{"compound": "Co2SbAsS2", "space_group": "P21", "system": "-0.8% equibiaxial strain in (001)", "method": "PBE", "maximum first-shell As–neighbour separation r_max [Å]": 2.397, "ε⊥ (normal to the (001) plane) [%]": 0.296}
{"compound": "Al4As3Sb", "space_group": "Cm", "system": "+3% equibiaxial strain in (010)", "method": "PBEsol", "maximum first-shell As–neighbour separation r_max [Å]": 2.559, "ε⊥ (normal to the (010) plane) [%]": -1.660}
{"compound": "Ni2PAsS2", "space_group": "P21", "system": "+1% equibiaxial strain in (001)", "method": "PBE", "maximum first-shell As–neighbour separation r_max [Å]": 2.406, "ε⊥ (normal to the (001) plane) [%]": -0.605}
{"compound": "Ga4AlAsPSb3", "space_group": "Cm", "system": "-1.5% strain applied along the [001] axis", "method": "PBE", "maximum first-shell As–neighbour separation r_max [Å]": 2.518, "average lateral strain [%]": 0.294}
{"compound": "Cs4GaVAs4", "space_group": "I222", "system": "-1.2% equibiaxial strain in (010)", "method": "PBEsol", "maximum first-shell As–neighbour separation r_max [Å]": 2.489, "ε⊥ (normal to the (010) plane) [%]": 1.286}
{"compound": "Nb2AsP", "space_group": "Imm2", "system": "+1% strain applied along the [100] axis", "method": "PBE", "maximum first-shell As–neighbour separation r_max [Å]": 2.630, "average lateral strain [%]": -0.311}
{"compound": "Ti2P2As3I3", "space_group": "Cm", "system": "+3% uniaxial strain along [010]", "method": "PBE+D3(BJ)", "maximum first-shell As–neighbour separation r_max [Å]": 2.954, "average lateral strain [%]": -1.036}
{"compound": "InGa2Al2As5", "space_group": "Cm", "system": "-1% strain applied along the [010] axis", "method": "PBE", "maximum first-shell As–neighbour separation r_max [Å]": 2.658, "average lateral strain [%]": 0.239}
{"compound": "In2Ga3N2As3", "space_group": "Imm2", "method": "PBE", "maximum first-shell As–neighbour separation r_max [Å]": 2.605}
{"compound": "InAlAsSb", "space_group": "Pmm2", "system": "-1.5% biaxial strain in the (100) plane", "method": "PBE", "maximum first-shell As–neighbour separation r_max [Å]": 2.659, "ε⊥ (normal to the (100) plane) [%]": 1.049}
{"compound": "Ba3B2As4", "space_group": "P212121", "system": "+1% equibiaxial strain in (010)", "method": "PBEsol", "maximum first-shell As–neighbour separation r_max [Å]": 1.874, "ε⊥ (normal to the (010) plane) [%]": -0.774}
{"compound": "Ta2AsP", "space_group": "Imm2", "method": "PBE", "maximum first-shell As–neighbour separation r_max [Å]": 2.623}